Calculated properties

- orthorhombic CsLiNpO3 (space group #63), Mössbauer signal from 237Np nuclei: DFT-r2SCAN isomeric shift of Np referred to NpAl2 -6 mm/s
- triclinic Cs2RhNp2Se6 (space group #2), Mössbauer signal from 237Np nuclei: r²SCAN+rVV10 isomeric shift of Np referred to NpAl2 8 mm/s